Q: What does DFT-r2SCAN give for Pt4Cu3Al [I4/mmm]?
A: The C11 is 302 GPa, the C12 is 164 GPa, the C13 is 195 GPa, the C33 is 228 GPa, the C44 is 102 GPa and the C66 is 99.8 GPa.

Q: What does r²SCAN+rVV10 give for SSb2Se2 [R3m]?
A: The rigidity modulus is 21.5 GPa, the modulus of elasticity is 53.8 GPa, the Poisson ratio is 0.25, the crystal density is 5.49 g/cm^3, the bulk modulus under hydrostatic loading is 32.3 GPa and the universal elastic anisotropy index is 1.4.

Task: estimate the DFT-r2SCAN result for WNi2Rh2 [C2/m].
Answer: Fermi-level density of states g(EF) in the presence of SOC 1.16 per eV per atom and E_coh with spin-orbit coupling 5.53 eV per atom

Q: What does r²SCAN+rVV10 give for AuTe2Zr [Amm2]?
A: The ε1 at 633 nm is 3.2 and the imaginary part of the dielectric constant at a wavelength of 633 nm is 13.

Q: What does DFT-r2SCAN give for Ag3AlIn4Sr2 [P-4m2]?
A: The n(Ag 4d) per atom summed over filled states is 9.8, the occupied Ag 4d band center relative to the Fermi level is -5.10 eV, the n(In 5s) per atom summed over filled states is 1.3, the occupied In 5s band center relative to the Fermi level is -5.56 eV, the n(In 5p) per atom summed over filled states is 2.5 and the occupied In 5p band center relative to the Fermi level is -2.33 eV.

Task: estimate the DFT-r2SCAN result for Mg6YZn2 [P4/mmm].
Answer: yttrium 4d density of states at the Fermi energy per eV per yttrium atom 1.67 and zinc 3d density of states at the Fermi energy per eV per zinc atom 0.009

Task: estimate the DFT-r2SCAN result for α-CNb2 [Pnma].
Answer: average atomic basin volume of niobium from Bader analysis 15.4 Å3 and average atomic basin volume of carbon from Bader analysis 11.4 Å3

Task: estimate the DFT-r2SCAN result for BaSn [I41/amd].
Answer: EFG tensor eigenvalue Vzz for Ba -3.43 ×10²¹ V/m², EFG asymmetry parameter η at the Ba site 0.71, Ba quadrupolar coupling constant CQ (absolute value) 19.6 MHz, highest Ba NQR frequency 10.6 MHz, EFG tensor eigenvalue Vzz for Sn -21.8 ×10²¹ V/m² and EFG asymmetry parameter η at the Sn site 0.80